H solute atom at a CSL interface of Cu(111) and W(110), 1 solute per 1.11 nm², 10:8 surface unit cell match, twist angle 5.3°, W strain -0.3% and -2.3% / RPBE (remark: not checked against measurements; an idealized interface, with no sites tried inside the W) / E_seg,min (from a bulk Cu interstitial site, negative if bound): -0.36 eV